Calculated properties

Al2PSb (space group R3m, No. 160), (0001)-plane biaxial strain: +1.2%
functional: HSE
theoretical energy gap: 1.01 eV